Simulation summary

crystal	system	method	remark	Eb [meV/Å^2]	sliding energy barrier [meV per unit cell]	interlayer sliding barrier per unit area [meV/Å^2]	maximum interlayer shear stress [MPa]
R-type 2L-MoS2 in a sliding-induced stacking transition from AbA BcB to AbA CaC	biaxially strained by -2%, stacking written from the bottom layer up, anion sites capitalized	optB86b-vdW	not checked against measurements; sensitive to the choice of valence shells	25.30	14.10	1.696	481